With GW (G0W0@HSE06), we obtain for Rb2In3 (space group I4/mmm, tetragonal) a computed band gap of 0.58 eV.